Formula & Case & Theory & Remark & Result \\
\hline
amorphous InGaZnO4 (cooled at 3 K/ps) & Ga atom (bonded to 5 O; to 4 O without the defect; 3.96 Å from the defect) at an O vacancy (charge +2; the missing O was bonded to 3 In; nearest metals In at 2.2 Å, In at 2.3 Å, In at 2.4 Å, Zn at 2.8 Å and Ga at 3.4 Å) & LAK on r²SCAN geometries & such values missed their lab check; a learned potential made the glass; includes a lasting rearrangement of the glass & ⁷¹Ga quadrupole coupling constant (C_Q) -10.1 MHz \\
amorphous SiO2 with 4.1 OH per nm² & reaction [CO2]H* + RuO4 → [CO2]ORuO2(OH)* at a full inhibitor layer of HCOOH (bound by HCOOH + OH* → CHO2* + H2O; 4.1 per nm²), 1.45 nm² cell & r²SCAN+rVV10 & not checked against measurements; one patch of a glass that a learned potential made; the slab has a lower form & reaction energy to the adsorbed products, relative to the separated reactants -2.48 eV \\